Calculated properties

Tl2SiS3 (P-1), Si vacancy by HSE → E(2+/0) - E_VBM 0.38 eV, E_CBM - E(2+/0) 2.26 eV, E(0/2−) - E_VBM 1.46 eV, E_CBM - E(0/2−) 1.18 eV, E(2−/4−) - E_VBM 1.81 eV, E_CBM - E(2−/4−) 0.83 eV
trigonal calcium palladium chloride CaPdCl₆ (P3̄1c) by r²SCAN+rVV10 → χ (monolayer) 6.17 eV, layer height h from lowest to highest nucleus 2.76 Å, layer strain upon isolation from the bulk 0.0 %, stacking period per layer in the parent crystal 5.68 Å, shortest interlayer contact distance d_min 3.48 Å
monoclinic K₂Ca₆Si₄O₁₅ (P2/c), Ca-on-K antisite, at the chemical potential limit most favorable to the defect by r²SCAN with HSE06 band edges (remark: further charges may be stable) → defect formation energy E^f for a mid-gap Fermi level -0.40 eV
monoclinic C₄H₉CuNO₃ (P2₁/c) by r²SCAN+rVV10 → E_exf 13.4 meV/Å², energy per atom required to isolate a layer from the bulk 13 meV/atom, depth of the monolayer valence band maximum below the vacuum level 4.28 eV, χ (monolayer) 2.42 eV